Calculated properties

| crystal | case | theory | remark | energetically favoured charge state with E_F at the top of the GaN valence band [e] | q(E_F = E_CBM), GaN [e] |
|---|---|---|---|---|---|
| (V_O + 2H) defect near the interface of Al2O3 with the GaN(0001) substrate | Ga-face (0001) GaN/a-Al2O3 interface 1, 2.7 Å into the Al2O3 | HISS | one site in one model; shallow levels aren't counted; the passivant doesn't stay bonded at the defect; includes a wider rearrangement of the stack | 4 | 0.00 |
| N vacancy with added S near the interface of SiO2 on the polar faces of GaN | 1.3 Å from the SiO2/Ga-face GaN(0001) interface (interface 1), on the GaN side | TASK | one site in one model; shallow levels aren't counted; the defect moves or rebonds away from this site | 1 | -1 |
| an N vacancy with added F near the interface of Si3N4 on the polar faces of GaN | 1.4 Å into the amorphous Si3N4 from interface 2, the N face, (000-1), of GaN against Si3N4 | TASK | one site in one model; shallow levels aren't counted | 2 | 0.00 |
| interstitial O near the Al2SiO5/GaN(0001) interface | 5.4 Å into the GaN from interface 2, the N face, (000-1), of GaN against Al2SiO5, bonded to 4 Ga at charge +2, bonded to 3 Ga at charge -2 | r2SCAN | one site in one model; shallow levels aren't counted; includes a wider rearrangement of the stack; the defect moves or rebonds away from this site | 2 | -2 |